Simulation summary

Q: What does PBE0-D3(BJ)/SMD//B3LYP-D4 give for the aqueous cleavage of the B-O bond of [B(OH)F2-OSiH3]⁻ (a cluster model of borosilicate glass) by water (3 further explicit waters, in pure water, dissociative path) (remark: this method missed its lab check; no saddle was found, so a constrained structure stands in for it)?
A: The Gibbs energy of the first transition state relative to the separated reactants (B-O breaks, 25 °C) is 97.8 kJ/mol.

Task: estimate the DD-PBE0 on HSE06 geometries result for substitutional iron on the aluminum site (Fe(Al)) in α-aluminium oxide (charge -1, spin 2, about C1 symmetry, nucleus: O with 3 Al at 1.81 to 1.93 Å and 1 Fe at 2.14 Å, 2.14 Å from the atom with the most spin, mean of 3 alike).
Answer: Fermi contact hyperfine coupling a_iso of ¹⁷O -10.0 MHz, oxygen-17 anisotropic hyperfine constant b, defined by A∥ = a + 2b -2.15 MHz, quadrupolar coupling constant χ of oxygen-17 2.57 MHz and site spin magnetisation (Voronoi-cell integration) 0.043 electrons

Task: estimate the harmonic transition-state theory on rev-vdW-DF2 result for the reaction Ir(MeCp)(cod)* + O* → Ir(MeCp)* + cyclo[CH(O)CH2CH2CHCHCH2CH2CH]* on Ir(211) (cod: 1,5-cyclooctadiene) (remark: this method missed its lab check on barriers; a much lower path may exist).
Answer: log10 of the forward rate constant in s⁻¹ at 200 °C, per site at unit coverages -18.1, log10 of the forward rate constant in s⁻¹ at 300 °C, per site at unit coverages -12.4, log10 of the forward rate constant in s⁻¹ at 400 °C, per site at unit coverages -8.3 and log10 of the reverse rate constant in s⁻¹ at 300 °C, per site at unit coverages -17.0

Q: What does optB88-vdW//r²SCAN+rVV10 give for the reaction O-H* + HfCp(NMe2)3 → O-Hf(C5H5)(NMe2)2* + HNMe2 (HfCp(NMe2)3 = (cyclopentadienyl)tris(dimethylamido)hafnium) at a full inhibitor layer of pyrrole (bound by pyrrole + OH* → C4H4N* + H2O; 3.3 per nm²), less one molecule per cell, on amorphous HfO2 with 6.7 OH per nm² (1.19 nm² cell) (remark: not checked against measurements; a spectator ligand has slipped on or left its metal; one patch of a glass that a learned potential made)?
A: The energy of the adsorbed products relative to the separated reactants is -0.59 eV.

Task: estimate the rev-vdW-DF2 result for a stack of α-In2Se3-type In2S3 (fourfold side up), α-In2Se3-type In2S3 (fourfold side down) and α-In2Se3-type In2S3 (fourfold side up) (bottom to top) in AcBbA BcCaB CbAaC stacking (sites labeled bottom to top, uppercase for anions and lowercase for cations) (remark: not checked against measurements).
Answer: vacuum-aligned VBM (upper-side vacuum) -5.638 eV and E_CBM w.r.t. the vacuum above the top surface -4.873 eV

Q: What does RPBE-D3//r²SCAN+rVV10 give for SiH2 on hydroxylated α-quartz SiO2(0001) with 9.7 geminal (Q2) silanols per nm² (molecular adsorption, coverage 0.70 nm⁻²) (remark: the same calculation in r2SCAN+rVV10 missed its lab check)?
A: The adsorption energy, defined as E(adsorbate/surface) − E(surface) − E(free adsorbate) is -0.86 eV.

Task: estimate the a collision-limit estimate on r²SCAN-D4//PBE0-D3(BJ) result for the gas-phase reaction Ti(tBu)Cl3 → TiCl3 + tBu (remark: not checked against measurements).
Answer: log10 k_∞ (s⁻¹), upper bound, 200 °C -1.3, log10 k_∞ (s⁻¹), upper bound, 300 °C 2.3 and log10 k_∞ (s⁻¹), upper bound, 400 °C 4.9

Q: What does HSE06 on r²SCAN geometries give for an O atom (bonded to 1 In, 1 Ga and 2 Zn at 1.89 to 2.39 Å) in amorphous multicomponent oxide with In, Ga and Zn cations in a mole ratio of 2:2:1 (non-defective cell, melt-quench realization 4) (remark: such values missed their lab check; a learned potential made the glass)?
A: The ¹⁷O quadrupole coupling C_Q (eQV_zz/h) is -2.42 MHz.

Task: estimate the PBEsol result for randomly distributed Si vacancies in Pd2Si (palladium silicide) (#189) (defect-to-lattice-site ratio 12.2:100, corresponding to 37% of the silicon positions) (remark: the lattice partly rebuilt itself on relaxing; a cell changed shape, which a film might not allow).
Answer: crystallographic density D_x 10.0 g cm⁻³ and volume change relative to the perfect crystal with the same number of lattice sites (uncertainty at least 0.5 percentage points) -8.3 %

Task: estimate the harmonic transition-state theory on rev-vdW-DF2 result for the MoSi2(10-11) surface reaction MoO2Br* → MoO2* + Br* (hexagonal crystal structure, Si-terminated slab) (remark: this method missed its lab check on barriers; the surface itself rearranges).
Answer: log10 of the reverse rate constant in s⁻¹ at 300 °C, per site at unit coverages 6.8

Task: estimate the HSE06 on r²SCAN geometries result for an In atom (bonded to 5 O; 2.18 Å from the defect) at an O vacancy (charge +2; the missing O was bonded to 3 In and 1 Zn; nearest metals Zn at 2.1 Å, In at 2.2 Å, In at 2.5 Å, In at 2.7 Å and Zn at 3.4 Å) in amorphous indium zinc oxide with an atomic In:Zn ratio of 1:1 (remark: such values missed their lab check, which had only other elements; a learned potential made the glass).
Answer: ¹¹⁵In quadrupolar coupling constant C_Q 321 MHz

Task: estimate the r²SCAN+rVV10 result for the reaction SiMe3(NHSiMe3) → SiMe3* + NHSiMe3* (SiMe3(NHSiMe3) = hexamethyldisilazane) on bare Cu(111) surface (lateral cell area: 0.88 nm²) (remark: not checked against measurements).
Answer: energy of the adsorbed products relative to the separated reactants -0.60 eV

Q: What does scalar-relativistic CCSD(T) give for the F–Mo pair (neutral atoms, isolated) (lowest-lying state found, unrestricted orbitals) (remark: unlike r2SCAN's)?
A: The 2M_S at R = 1.4 Å is 3.

Q: What does RPBE//rev-vdW-DF2 give for the reaction Al(CH3CH(CH2)CH3)3F* → Al(CH3CH(CH2)CH3)3* + F* on Al-terminated Al3Ta(110)?
A: The forward activation barrier from the adsorbed reactant is 0.90 eV.

Q: What does optB88-vdW//rev-vdW-DF2 give for the reaction RhF6(g) + B2H6(g) → Rh(s) + 2 BF3(g) + 3 H2(g) (remark: this method missed its lab check, putting depositions too far uphill)?
A: The reaction energy (electronic) is -13.47 eV, the reaction free energy ΔG(T = 200 °C, p_i = 1 bar for each gas) is -15.53 eV, the reaction free energy ΔG(T = 300 °C, p_i = 1 bar for each gas) is -15.90 eV and the reaction free energy ΔG(T = 400 °C, p_i = 1 bar for each gas) is -16.27 eV.

Q: What does PBEsol ΔSCF on r²SCAN+rVV10 geometries give for a C atom (in C4H10Al; bonded to 3 H and C; one of 2 alike) of reacted AlEt3 (split into C4H10Al (on Si) and C2H5 (on Si)) on p(2×2) asymmetric-dimer reconstruction of clean Si(100) (θ = 0.85 nm⁻²) (remark: its lab check passed, but had no case like this; other products may be lower)?
A: The C 1s XPS binding energy referred to the vacuum level of the surface before adsorption and calibrated to a single measured peak is 289.43 eV.

Task: estimate the LDA on rescaled PBEsol geometries result for the close-packed steps, alternately of type A and type B, between (0001) terraces of Co (cobalt) (#194) (unreconstructed monolayer-high steps modeled by a (01-14) vicinal slab with 4.2 Å terraces, mean value for the two steps that alternate) (remark: such dipoles came out smaller than the few measured ones).
Answer: step dipole per period along the edge (positive values lower the work function) 0.154 D

Task: estimate the LC-ωPBE-D3(BJ)/SMD//B3LYP-D4 result for the aqueous oxidation of the Ge-H bond of GeH(GeH3)2-H (a cluster model of germanium) by H2O2 with F⁻ (one-step oxidation by 1 molar preassociated etchant with 3 added explicit waters) (remark: this method missed its lab check; the change with temperature is unreliable; B3LYP-D4 and ωB97M-V disagree, so the saddle may be misplaced; ωB97M-V's barriers for Ge and SiGe are far above those from measured etch rates).
Answer: per-bond log10 TST rate (rate in s⁻¹) for 1 M preassociated etchant at T = 80 °C -15.7

Q: What does r²SCAN+rVV10 give for h-BN-like GaN with 25% Sc substitution on the cation sublattice, layers constrained to be planar (lattice-matched in plane to wurtzite (0001), biaxially strained by -3%, one SQS supercell (Ga36Sc12N48)) (remark: not checked against measurements)?
A: The energy difference from the wurtzite film, E − E_film(wurtzite) is 563.6 meV per formula unit.

Q: What does LDA give for wurtzite AlN with Be on 8.33% of the cation sites and O on 8.33% of the anion sites (stress-free, one quasi-random Al44Be4N44O4 cell, single domain) (remark: not checked against measurements)?
A: The C11 is 347 GPa, the C12 is 116 GPa, the C13 is 98 GPa, the C33 is 356 GPa and the C44 is 110 GPa.

Task: estimate the r²SCAN result for interstitial boron (B(i)) in diamond (carbon) (in the lowest-lying minimum on its diffusion path) (remark: a rival form or path lies close; this method missed its lab check).
Answer: algebraically smallest eigenvalue of P_ij, the elastic dipole tensor, in the +1 charge state with E_F at the valence-band edge (positive if the crystal expands) 15.2 eV, intermediate principal double-force moment of the defect (elastic dipole, positive = expansive), charge +1, Fermi level at the top of the valence band 24.2 eV and largest principal value of the elastic dipole tensor in charge state +1 with the Fermi level at the VBM (positive for lattice expansion) 57.4 eV

Q: What does B3LYP-D4/C-PCM give for the second intermediate in the aqueous cleavage of the In-O bond of In(OH)2(H2O)-OZn(OH)(H2O)2 (a cluster model of an oxide of In, Ga, Zn or Sn, such as IGZO or ITO) by HF (3 further explicit waters, etchant at 1 mol/L, a path on which the metal first binds the new group; at this point: with the bond whole and a new group other than water on the metal)?
A: The indium–oxygen separation along the bond to the leaving group is 2.474 angstrom, the length of the new In-F bond is 2.080 angstrom and the entering group–reaction centre–leaving group bond angle is 176 deg.

Q: What does r²SCAN give for polar Pca2₁ ZrO2 containing Sr on 3.12% of cation sites together with compensating O-site vacancies on 1.56% of O sites (stress-free, one Zr31SrO63 SQS, monodomain, 1 = long axis, 3 = polarization direction with fluorite as the nonpolar reference) (remark: not checked against measurements)?
A: The 33 component of the piezoelectric stress tensor e is -1.40 C/m², the 31 component of the piezoelectric stress tensor e is -1.75 C/m², the 32 component of the piezoelectric stress tensor e is -1.95 C/m², the 15 component of the piezoelectric stress tensor e is -0.30 C/m² and the 24 component of the piezoelectric stress tensor e is 0.65 C/m².

Q: What does r²SCAN give for wurtzite AlN:Sc with 33.3% cation substitution and Sc columns running along the c axis (mechanically free, Al32Sc16N48 cell, lowest of the unconstrained pathways found for reversing the polarization of 48 formula units) (remark: not checked against measurements)?
A: The activation barrier for ferroelectric switching is 74.6 meV per formula unit.

Task: estimate the ωB97M-V/SMD//B3LYP-D4 result for the aqueous cleavage of the B-F bond of [BF3-F]⁻ by water (3 further explicit waters, in pure water, direct path with no adduct) (remark: this method missed its lab check; the change with temperature is unreliable).
Answer: overall free-energy barrier ΔG‡ (80 °C, largest climb from the reactants or any earlier minimum) 137.5 kJ mol⁻¹, base-10 logarithm of the per-bond Eyring rate (s⁻¹) in neat water at 80 °C -7.5, overall free-energy barrier ΔG‡ (160 °C, largest climb from the reactants or any earlier minimum) 145.0 kJ mol⁻¹ and base-10 logarithm of the per-bond Eyring rate (s⁻¹) in neat water at 160 °C -4.5

Task: estimate the r²SCAN result for an O atom (bonded to 1 In, 2 Ga and 1 Zn at 1.86 to 2.37 Å) in amorphous multicomponent oxide with In, Ga and Zn cations in a mole ratio of 1:2:1 (non-defective cell, melt-quench realization 3) (remark: such values missed their lab check; a learned potential made the glass).
Answer: ¹⁷O quadrupole coupling C_Q (eQV_zz/h) 4.24 MHz and quadrupolar asymmetry 0.42

Task: estimate the HSE06 on r²SCAN+rVV10 geometries result for Sc-doped tetragonal (P42/nmc) ZrO2 with Sc on 6.25% of cation sites and compensating vacancies on 1.56% of O sites (zero stress, one Zr30Sc2O63 special quasirandom structure (SQS)) (remark: the same calculation in r2SCAN+rVV10 missed its lab check).
Answer: energy above the polar orthorhombic phase (Pca2_1) 16.8 meV per formula unit

Q: What does PBEsol give for the band of the symmetric N-C stretch of CH3 bonded to N (mixed with the rock of CH3 bonded to N; 4 modes per cell) at the reacting site after the step Hf(NMe2)4 → Hf(NMe2)3* + NMe2* on bare Ru(0001) (1.0 nm² cell) (remark: not checked against measurements; the product may have lower forms)?
A: The IR intensity per cell with the field normal to the surface is 38 km/mol.

Q: What does r²SCAN-D4//ωB97X-D3(BJ) give for the gas-phase reaction e + AlFCl → AlF + Cl⁺ + 2e (remark: not checked against measurements)?
A: The thermochemical threshold at 0 K is 16.26 eV.

Q: What does ωB97M-V//r²SCAN+rVV10 give for the reaction N-H* + Ta(NtBu)(NMe2)3 → N-Ta(NHtBu)(NMe2)3* (Ta(NtBu)(NMe2)3 = (tert-butylimido)tris(dimethylamido)tantalum) on a-Si3N4 with an areal density of 4.3 per nm² for NH2 and 4.3 per nm² for NH (lateral cell area: 1.16 nm²) (remark: r2SCAN+rVV10 missed its lab check on barriers; crowded by its periodic images; its edge-sharing tetrahedra may be unusually reactive; one patch of a glass that a learned potential made; the slab has a lower form)?
A: The activation energy E_a referenced to the adsorbed state is 0.83 eV.

Task: estimate the r²SCAN result for the carbon–titanium complex (C(i)–Ti(Si)) in 4H-silicon carbide (4H polytype, charge +2, Cs symmetry, atom: the defect's C, with 1 C, 1 Si and 1 Ti as neighbours).
Answer: highest local vibrational mode (LVM) frequency with only this atom allowed to move 1205 cm-1, Einstein wavenumber along the intermediate principal axis (all other atoms fixed) 585 cm-1 and lowest principal Einstein frequency of the atom with the rest of the lattice held fixed 423 cm-1

Task: estimate the ωB97X-D3(BJ) result for gaseous SnFCl2 (name: dichlorofluorotin).
Answer: harm. freq. (mode 1/6, ascending) 99 cm-1, harm. freq. (mode 2/6, ascending) 138 cm-1, harm. freq. (mode 3/6, ascending) 147 cm-1, harm. freq. (mode 4/6, ascending) 372 cm-1, harm. freq. (mode 5/6, ascending) 390 cm-1 and harm. freq. (mode 6/6, ascending) 622 cm-1